strontium palladium arsenide (Sr$_{2}$Pd$_{3}$As$_{3}$) in Immm, orthorhombic by r2SCAN => 4d orbital population per Pd atom (occupied states) 9.4, normalized first moment of the occupied Pd 4d projected density of states about E$_{F}$ -3.05 eV, 4s orbital population per As atom (occupied states) 1.7, normalized first moment of the occupied As 4s projected density of states about E$_{F}$ -11.34 eV, 4p orbital population per As atom (occupied states) 3.9, normalized first moment of the occupied As 4p projected density of states about E$_{F}$ -3.40 eV
CaAg2F4 in Cmmm by r2SCAN => 4d orbital population per Ag atom (occupied states) 10, VBM-referenced center of mass of the occupied Ag 4d partial DOS -1.34 eV, 2p orbital population per F atom (occupied states) 5.8, VBM-referenced center of mass of the occupied F 2p partial DOS -3.90 eV
Sc8GeTe4Se3 in R-3m by r2SCAN => 3d orbital population per Sc atom (occupied states) 1.9, normalized first moment of the occupied Sc 3d projected density of states about E$_{F}$ -2.87 eV, 4s orbital population per Ge atom (occupied states) 1.4, normalized first moment of the occupied Ge 4s projected density of states about E$_{F}$ -9.09 eV, 4p orbital population per Ge atom (occupied states) 3.4, normalized first moment of the occupied Ge 4p projected density of states about E$_{F}$ -2.49 eV
Ag4ZnGa in Pnma by r2SCAN => 4d orbital population per Ag atom (occupied states) 9.8, normalized first moment of the occupied Ag 4d projected density of states about E$_{F}$ -5.22 eV, 3d orbital population per Zn atom (occupied states) 10, normalized first moment of the occupied Zn 3d projected density of states about E$_{F}$ -7.74 eV, 4s orbital population per Ga atom (occupied states) 1.4, normalized first moment of the occupied Ga 4s projected density of states about E$_{F}$ -6.51 eV
La3N2Cl3 in Cmcm by r²SCAN+rVV10 => 3p orbital population per Cl atom (occupied states) 5.4, VBM-referenced center of mass of the occupied Cl 3p partial DOS -4.10 eV
La-Fe-Ga compound La$_{2}$FeGa$_{10}$ in I4/mmm, tetragonal by r2SCAN => 5d orbital population per La atom (occupied states) 2.1, normalized first moment of the occupied La 5d projected density of states about E$_{F}$ -2.86 eV, 4f orbital population per La atom (occupied states) 0.2, normalized first moment of the occupied La 4f projected density of states about E$_{F}$ -1.47 eV, 3d orbital population per Fe atom (occupied states) 6.7, normalized first moment of the occupied Fe 3d projected density of states about E$_{F}$ -2.61 eV
vanadium oxide (V$_{5}$O$_{12}$) in C2, monoclinic by r²SCAN+U => 3d orbital population per V atom (occupied states) 2.9, VBM-referenced center of mass of the occupied V 3d partial DOS -4.74 eV, 2p orbital population per O atom (occupied states) 4.7, VBM-referenced center of mass of the occupied O 2p partial DOS -3.94 eV
Ta8Mn in I4/mmm by r2SCAN => 5d orbital population per Ta atom (occupied states) 4.1, normalized first moment of the occupied Ta 5d projected density of states about E$_{F}$ -1.82 eV, 3d orbital population per Mn atom (occupied states) 5.7, normalized first moment of the occupied Mn 3d projected density of states about E$_{F}$ -2.23 eV
Sc2Ni17C3 in R-3m by r2SCAN => 3d orbital population per Sc atom (occupied states) 1.8, normalized first moment of the occupied Sc 3d projected density of states about E$_{F}$ -2.93 eV, 3d orbital population per Ni atom (occupied states) 8.8, normalized first moment of the occupied Ni 3d projected density of states about E$_{F}$ -2.15 eV, 2p orbital population per C atom (occupied states) 3.4, normalized first moment of the occupied C 2p projected density of states about E$_{F}$ -5.60 eV
C14H17NO3 in P-1 by r²SCAN+rVV10 => 2p orbital population per C atom (occupied states) 2.8, VBM-referenced center of mass of the occupied C 2p partial DOS -4.81 eV, 1s orbital population per H atom (occupied states) 0.6, VBM-referenced center of mass of the occupied H 1s partial DOS -5.25 eV, 2p orbital population per O atom (occupied states) 4.6, VBM-referenced center of mass of the occupied O 2p partial DOS -3.92 eV
C8H8Br2N2OSTe in P-1 by r²SCAN+rVV10 => 2p orbital population per N atom (occupied states) 3.8, VBM-referenced center of mass of the occupied N 2p partial DOS -3.43 eV, 5s orbital population per Te atom (occupied states) 1.7, VBM-referenced center of mass of the occupied Te 5s partial DOS -9.48 eV, 5p orbital population per Te atom (occupied states) 3.0, VBM-referenced center of mass of the occupied Te 5p partial DOS -2.69 eV
NaTl3Np2Te6 in C2/m by r²SCAN+rVV10 => 5s orbital population per Te atom (occupied states) 1.7, VBM-referenced center of mass of the occupied Te 5s partial DOS -10.20 eV, 5p orbital population per Te atom (occupied states) 4.4, VBM-referenced center of mass of the occupied Te 5p partial DOS -1.67 eV
Hf-Zn-In compound Hf$_{2}$ZnIn in I4/mmm, tetragonal by r2SCAN => 5d orbital population per Hf atom (occupied states) 3.3, normalized first moment of the occupied Hf 5d projected density of states about E$_{F}$ -1.75 eV, 3d orbital population per Zn atom (occupied states) 9.9, normalized first moment of the occupied Zn 3d projected density of states about E$_{F}$ -7.22 eV, 5s orbital population per In atom (occupied states) 1.2, normalized first moment of the occupied In 5s projected density of states about E$_{F}$ -6.42 eV
Sr-Sc-Pd compound SrSc$_{2}$Pd$_{3}$ in P4/mmm, tetragonal by r2SCAN => 3d orbital population per Sc atom (occupied states) 1.7, normalized first moment of the occupied Sc 3d projected density of states about E$_{F}$ -2.44 eV, 4d orbital population per Pd atom (occupied states) 9.4, normalized first moment of the occupied Pd 4d projected density of states about E$_{F}$ -3.37 eV
Ca-Fe-Al compound CaFeAl$_{9}$ in P6$_{3}$/mmc, hexagonal by r2SCAN => 3d orbital population per Fe atom (occupied states) 7.3, normalized first moment of the occupied Fe 3d projected density of states about E$_{F}$ -1.59 eV, 3p orbital population per Al atom (occupied states) 2.2, normalized first moment of the occupied Al 3p projected density of states about E$_{F}$ -3.68 eV
K$_{2}$O$_{6}$SnTe in R3, rhombohedral by r2SCAN => 3p orbital population per K atom (occupied states) 6.0, VBM-referenced center of mass of the occupied K 3p partial DOS -11.08 eV, 5s orbital population per Sn atom (occupied states) 0.7, VBM-referenced center of mass of the occupied Sn 5s partial DOS -5.73 eV, 5p orbital population per Sn atom (occupied states) 0.9, VBM-referenced center of mass of the occupied Sn 5p partial DOS -3.20 eV